DFT results

cubic platinum dialuminide in Fm-3m, fluorite-type structure, at 2 GPa hydrostatic tension, shear on (001) along [110] with other stresses relaxed, stress and strain relative to the dilated state by PBEsol => true shear stress τ at γ = 1.4% 0.68 GPa, true shear stress τ at γ = 3.5% 1.59 GPa, true shear stress τ at γ = 7% 3.20 GPa, true shear stress τ at γ = 10.5% 4.68 GPa
cubic ruthenium monosilicide in Pm-3m, relaxed (110)[001] shear, constant hydrostatic P = 4 GPa, stress and strain measured from the pressurized state by RPBE => true shear stress τ at γ = 1.4% 1.00 GPa, true shear stress τ at γ = 3.5% 2.68 GPa, true shear stress τ at γ = 7% 5.81 GPa, true shear stress τ at γ = 10.5% 8.95 GPa
InP in F-43m, ordered alloy with Al on 1 of 8 In sites, neutral In7AlP8 cell of symmetry F-43m, in shear on (111) along [11-2], other stresses relaxed by RPBE => true shear stress τ at γ = 42% 4.50 GPa
trigonal silicon nitride in P31c, α-Si3N4-type, shear system (0001)[-12-10], remaining stresses relaxed to zero by r2SCAN (remark: the indices depend on the axes' setting, which may be turned 180° about c from the usual one) => true shear stress τ at γ = 21% 27.1 GPa, true shear stress τ at γ = 24.5% 30.9 GPa, true shear stress τ at γ = 28% 34.5 GPa, true shear stress τ at γ = 29.8% 36.1 GPa, true shear stress τ at γ = 30.6% 36.4 GPa
cubic cobalt disilicide in Fm-3m, CaF2-type, under pure shear stress on (110) along [001] by RPBE (remark: past the first instability in r2SCAN) => true shear stress τ at γ = 38.5% 16.7 GPa
hexagonal zinc oxide in P6_3mc, wurtzite, (0001)[1-100] shear at a fixed hydrostatic pressure of 8 GPa, other stress components relaxed, stress and strain relative to the hydrostatic state by RPBE => true shear stress τ at γ = 1.4% 0.45 GPa, true shear stress τ at γ = 3.5% 1.13 GPa, true shear stress τ at γ = 7% 2.22 GPa, true shear stress τ at γ = 10.5% 3.22 GPa, true shear stress τ at γ = 14% 4.13 GPa, true shear stress τ at γ = 17.5% 4.91 GPa
orthorhombic titanium disilicide in Cmcm, C49 structure, axes a < c < b, shear on (010) along [100], all other stresses relaxed by RPBE => true shear stress τ at γ = 1.4% 1.49 GPa, true shear stress τ at γ = 3.5% 3.68 GPa, true shear stress τ at γ = 7% 7.16 GPa, true shear stress τ at γ = 10.5% 10.2 GPa, true shear stress τ at γ = 14% 12.6 GPa, true shear stress τ at γ = 17.5% 14.0 GPa
cubic gallium phosphide in F-43m, shear plane (111), shear direction [1-10], remaining stresses zero by PBEsol => true shear stress τ at γ = 21% 7.23 GPa, true shear stress τ at γ = 24.5% 7.60 GPa, true shear stress τ at γ = 28% 7.76 GPa, true shear stress τ at γ = 31.5% 7.58 GPa, true shear stress τ at γ = 35% 7.31 GPa